First-principles data

Within r2SCAN+SOC, Al$_{5}$RuTi (space group P4/mmm) is found to have an average DOS within approximately ±0.4 eV of the Fermi level of 0.401 states/eV per atom.
Cd5ZnS3Se3 (space group Cm) was studied in r²SCAN, where its a-axis length equals 21.77 angstrom, its b-axis length equals 4.186 angstrom and its lattice constant c equals 6.854 angstrom.
Within HSE06, Bi substituting for In in In2Si2O7 (space group C2/m) (1 in 6) is found to have a calculated maximum gap around the Fermi energy of 4.441 eV and a calculated E$_{LUMO}$ − E$_{HOMO}$ of 4.441 eV.
Within HSEsol, the point defect Hg$_\text{Al}$ in AlO$_{8}$ScTa$_{2}$ (space group P2/m) (1 of 4 replaced) is found to have a calculated maximum gap around the Fermi energy of 2.283 eV, a calculated E$_{LUMO}$ − E$_{HOMO}$ of 1.499 eV, a net magnetic moment of the simulation cell (spin only) of 1 Bohr magnetons and a largest on-site spin moment of 0.266 Bohr magnetons.